HgZn₄Se₃Te₂ (Imm2, No. 44); DFT-r2SCAN (remark: doubtful); harmonic average of the effective mass of holes over crystal directions: 0.221 m₀